In2GaAlP4 (I-4) was studied in GFN1-xTB (tight binding), where its volume per atom equals 23.8 A^3/atom.
orthorhombic MnFePtNi5 (Immm) (-1% uniaxial deformation along [001]) was studied in PBEsol, where its volume per atom equals 11.4 A^3/atom.